Q: What does r2SCAN give for SrPtSb-type AsBaPt?
A: The enthalpy of formation is -1.14 eV atom⁻¹.